| Crystal | Symmetry | Case | expt. | Method | Remark | Result |
|---|---|---|---|---|---|---|
| B3AlIn2N6 | P31m | - | - | PBEsol | - | E_f -0.28 eV/atom |
| Ge5Si3C2 | R3m | under biaxial strain of -3% in the (0001) plane | - | PBEsol | - | out-of-plane strain normal to (0001) 1.813 % |
| rock-salt InN | - | +1.5% equibiaxial strain in (001), other strain components zero | - | LDA | - | E(ε) − E(0) 7.220 meV/atom; mean biaxial stress (tension positive) 5.854 GPa |
| Sb4S3Se3 | Pm | +1.2% biaxial strain in the (001) plane | - | PBE+D3(BJ) | - | conduction-band effective mass 0.41 m_0 |
| SnZnHgTe3 | Imm2 | - | - | HSE06@PBE | - | calculated Eg^dir 1.006 eV |
| NiSi2 | Fm-3m | - | a = 5.406 Å (cubic), density = 4.83 g/cm³ | PBE | - | lattice parameter a 5.446 angstrom; ρ_calc 4.723 g/cm³; ⟨dNN⟩ 2.358 angstrom |
| Sr2ZrSnO6 | I4/m | +1.6% [001] uniaxial strain, lateral dimensions fixed | - | LDA (VWN) | - | calculated band gap 3.88 eV |
| vacancy-ordered double perovskite Cs2SnBr6 | Fm-3m | - | - | PBE+D3(BJ) | - | lowest optical phonon frequency at Γ (imaginary shown as negative) 31.86 1/cm |
| Sc2InAlN4 | Cmmm | - | - | SevenNet-l3i5 (machine-learned potential) | without LO-TO splitting | ω_max(Γ) 631 1/cm |
| Gd6Rh7Ga8Sn8 | Fm-3m | - | - | PBE+U | - | largest single-site spin moment (m_max) 6.950 μB |
| Al2PSb | P-4m2 | - | - | r2SCAN+D3(BJ) | - | average volume per atom 24.3 Å³/atom |
| tetragonal PbTiO3 | - | - | - | WC | - | calculated Eg^dir 2.226 eV |